- SnSi2O6 in C2, -0.5% uniaxial strain along [100]: GGA-PBE longest Sn bond length in the first coordination shell 1.953 angstrom, average strain perpendicular to the loading direction 0.123 %
- BaSnO3 in Imma, +0.8% uniaxial strain along [001]: GGA-PBEsol longest Sn bond length in the first coordination shell 2.074 angstrom
- Sn3GeSi2N8 in Pm, +0.5% biaxial strain in the (100) plane: GGA-PBE longest Sn bond length in the first coordination shell 2.132 angstrom, out-of-plane strain normal to (100) -0.456 %
- SnSiO4 in C2, +3% uniaxial strain along [001]: GGA-PBEsol longest Sn bond length in the first coordination shell 1.945 angstrom, average strain perpendicular to the loading direction -0.428 %
- SnGeO2 in Cmc21: rev-vdW-DF2 longest Sn bond length in the first coordination shell 2.471 angstrom
- cotunnite-type SnCl2 in Pnma: rev-vdW-DF2 longest Sn bond length in the first coordination shell 3.223 angstrom
- Sn2Ge2SeSTe2 in Pm, -1.5% biaxial strain in the (001) plane: rev-vdW-DF2 longest Sn bond length in the first coordination shell 2.938 angstrom, out-of-plane strain normal to (001) 0.710 %
- Cd2SnMgO4 in Pmm2, -1.6% biaxial strain in the (001) plane: GGA-PBE longest Sn bond length in the first coordination shell 2.238 angstrom, out-of-plane strain normal to (001) 2.549 %
- Ag3SnP7 in P21/m, +2% biaxial strain in the (001) plane: r²SCAN longest Sn bond length in the first coordination shell 2.880 angstrom, out-of-plane strain normal to (001) -0.842 %
- Sn4GeSi3 in Pmm2, +2.4% biaxial strain in the (010) plane: r²SCAN longest Sn bond length in the first coordination shell 2.814 angstrom, out-of-plane strain normal to (010) -1.207 %
- Sr2HfSnO6 in C2/m, at 4.5 GPa: GGA-PBE longest Sn bond length in the first coordination shell 2.070 angstrom, volume strain εV -2.789 %
- Sn2ZnO3 in Cmm2, at 9 GPa: r2SCAN+D3(BJ) longest Sn bond length in the first coordination shell 2.161 angstrom, volume strain εV -16.47 %